Simulation summary

[ωB97M-V/SMD//B3LYP-D4] IM3 of Ge–O bond cleavage by F⁻(aq), Ge(OGeH3)2(OH)–OGeH3 model cluster of GeO2, 3 further explicit waters, etchant at 1 mol/L, associative path; at this point: adduct: Ge-O Wiberg bond order (bond to the leaving group) = 0.24, intrinsic atomic orbital partial charge on the central germanium atom = 1.69 e, net atomic charge of the leaving O from IAO population analysis = -0.80 e, WBI(Ge–F, new bond) = 0.49